Computed values

Rh [Fm-3m], free-standing 0.88 nm thick (111) film, 4 atomic layers, 300 K, current along [1-21]
functional: PBEsol + non-self-consistent spin-orbit coupling on rescaled r2SCAN geometries
remark: not checked against measurements
ballistic conductance per width: 20.6 G₀/nm
ballistic conductance per cross-sectional area: 1.83 ×10¹⁵ S/m²
ratio to the bulk's ballistic conductance per area: 0.804
ratio to the bulk's conductivity (at the same constant relaxation time): 0.671

gas-phase reaction Ge2H6 → GeH(GeH3) + H2
functional: ωB97M-V//PBE0-D3(BJ)
remark: this method missed its lab check
activation enthalpy at 298 K (one step): 189.8 kJ/mol
Gibbs energy of activation at 298 K and 1 bar (one step): 183 kJ/mol
Gibbs energy of activation at 500 K and 1 bar (one step): 179 kJ/mol
Gibbs energy of activation at 700 K and 1 bar (one step): 174 kJ/mol

second transition state in the aqueous cleavage of the Si-Si bond of Si(SiH3)3-SiH3 (a cluster model of silicon) by F⁻, 3 further explicit waters, etchant at 1 mol/L, direct path with no adduct; at this point: Si-O forms and H transfer
functional: B3LYP-D4/C-PCM
Si-Si distance (bond to the leaving group): 4.678 Å
magnitude of the imaginary frequency: 1030 cm-1
Si-O distance (forming bond): 2.352 Å
angle between the forming bond and the bond to the leaving group: 35 degrees

alpha-quartz silicon dioxide, F-Ge pair (F_O–Ge_Si), charge +1, atom: F with 1 Si at 1.70 Å and 1 Ge at 1.95 Å, part of the defect
functional: PBEsol ΔSCF on r2SCAN geometries
remark: such values missed their lab check, which had only other elements
core-level F 1s binding-energy shift (relative to F on O's site at charge +1): -0.78 eV

Ir [Fm-3m], Cu on Ir's site at the intrinsic stacking fault on (111)
functional: r²SCAN
remark: not checked against measurements
segregation energy (on the site nearest the fault plane, negative if bound): -0.300 eV

a shorted capacitor of polar (Pca21) HfO2 (001) between Re(0001) electrodes, 8 cation planes thick, hcp Re strained to fit the film, abrupt single-domain model, polarization counted from cubic fluorite, at the interface that the polarization points toward
functional: r2SCAN+rVV10
remark: not checked against measurements; the electrode is strained by up to 5.3%
areal density of contacts from the film's O to the electrode's Re: 7.6 per nm²
shortest length of contacts from the film's O to the electrode's Re: 2.17 Å
mean length of contacts from the film's O to the electrode's Re: 2.18 Å
areal density of contacts from the film's Hf to the electrode's Re: 30.6 per nm²
shortest length of contacts from the film's Hf to the electrode's Re: 2.86 Å
mean length of contacts from the film's Hf to the electrode's Re: 3.20 Å

the gas-phase dissociative electron attachment e⁻ + MoCl4I → MoCl4 + I⁻
functional: r2SCAN-D4//ωB97X-D3(BJ)
remark: not checked against measurements
thermochemical threshold energy at 0 K: -2.16 eV

t-Hf0.5Zr0.5O2:Sm (P42/nmc) with 18.8% Sm on the cation sublattice and 4.69% charge-compensating V_O on the O sublattice, stress-free, Hf13Zr13Sm6O61 SQS supercell, one configuration
functional: r2SCAN+rVV10
remark: the tetragonal cell is distorted, and is tetragonal only on average; nearer to cubic than to tetragonal
effective coordination number of O: 3.4
mean bond length of O: 2.169 Å

one Au atom on free-standing monolayer h-BN with a six-atom hole (one ring), where it lands
functional: r2SCAN+rVV10
Bader charge of Au: -0.07 e
Hirshfeld moment of Au: 0.38 μB
net spin moment: 1 μB
shortest Au-B distance: 2.06 Å

gaseous ReH3⁻, quartet, anion of: rhenium trihydride
functional: ωB97X-D3(BJ)
remark: the ion may have a lower form
Hirshfeld charge on the Re atom: -0.39 e
least positive Hirshfeld charge on one H atom: -0.25 e
most positive Hirshfeld charge on one H atom: -0.18 e
Hirshfeld spin population on the Re atom: 2.95
lowest Hirshfeld spin population on one H atom: 0.01
highest Hirshfeld spin population on one H atom: 0.03

Heusler MgNi2In, no grain boundaries, completely diffuse surface scattering, orientation average
functional: r2SCAN + a Boltzmann size-effect model
remark: not checked against measurements; its bulk resistivity comes from a calculation that missed its lab check
square-wire resistivity at 295 K (5 nm wide): 22.4 μΩ cm
square-wire resistivity at 295 K (10 nm wide): 14.6 μΩ cm
square-wire resistivity at 295 K (20 nm wide): 10.5 μΩ cm
square-wire resistivity at 295 K (50 nm wide): 7.98 μΩ cm

amorphous InGaZnO_x (In/Ga/Zn molar ratio 4/1/1), Zn atom (neighbours O at 1.94, 1.97, 1.99, 2.18 and 2.34 Å; nearest metal In at 3.12 Å), defect-free quenched configuration #4
functional: r2SCAN ΔSCF
remark: not checked against measurements; a learned potential made the glass
core-level Zn 2p binding-energy shift (relative to its element's mean in the defect-free film): -0.18 eV

bare Mo(110) versus amorphous Al2O3 with 7.2 OH per nm², initial uptake of trimethylgallium after the inhibitor aniline (100 Pa; a full layer wherever it stays), precursor at 10 Pa
functional: transition-state theory on r2SCAN+rVV10 (no better than guessing on published processes)
remark: this method missed its lab check on sticking probabilities; first steps on ideal surfaces, not a film's selectivity; one patch of a glass that a learned potential made; the slab has a lower form; this approach missed its lab check on selectivity
log10 of the uptake rate on Mo(110) over that on Al2O3 (150 °C): -14.6

the second transition state in the aqueous cleavage of the Si-N bond of Si(NH2)3-NH2 (a cluster model of silicon nitride) by H2O2 (keeping its O-O bond), 3 further explicit waters, etchant at 1 mol/L, associative path; at this point: Si-N breaks
functional: B3LYP-D4/C-PCM
Si-N distance (bond to the leaving group): 2.783 Å
magnitude of the imaginary frequency: 100 cm-1

Si4O5N2 glass, one CO2 molecule, bottleneck of one cell, ring = 8 Si + 3 N + 5 O, d(bottleneck center–nearest atom) = 1.88 Å in the unperturbed host, guest–host d_min = 2.39 Å for C···O
functional: r2SCAN+rVV10
remark: not checked against measurements; a learned potential made the glass; for the intact gas, which may also react with the glass
barrier to permeation (highest point of the easiest path through the glass, relative to the free gas): 1.01 eV
barrier to diffusion (highest point of the easiest path through the glass, relative to the lowest site): 1.37 eV
zero-point correction to the barrier to permeation: 0.05 eV

gaseous NHBr2⁻, doublet, in loosely held pieces, anion of: dibromoamine
functional: ωB97X-D3(BJ)
lowest Hirshfeld spin population on one Br atom: 0.00
highest Hirshfeld spin population on one Br atom: 0.17